{"compound": "zinc-blende CdTe", "space_group": "F-43m", "system": "Au on Cd's site, net spin 1 μB at charge 0 and 0 μB at charge -1", "method": "r2SCAN meta-GGA", "remark": "such values missed their lab check", "emission width at 0 K (electron capture at charge 0) [eV]": 0.09, "emission width at 0 K (hole capture at charge -1) [eV]": 0.08}